Calculated properties

transition-state theory on HSE06-D3(BJ)//r²SCAN+rVV10 gives the reaction O-H* + Ru(EtCp)2 → O-Ru(EtCp)* + EtCpH (Ru(EtCp)2 = bis(ethylcyclopentadienyl)ruthenium) at a full inhibitor layer of 1,2,4-triazole (bound by triazole + OH* → C2H2N3* + H2O; 3.4 per nm²), less one molecule per cell, on amorphous SiO2 with 4.1 OH per nm² (1.45 nm² cell, gas at 10 Pa) (remark: not checked against measurements; one patch of a glass that a learned potential made; the slab has a lower form; with estimated vibrations) a 250 °C desorption rate constant of the gaseous product, as log10(k/s⁻¹) of 10.9.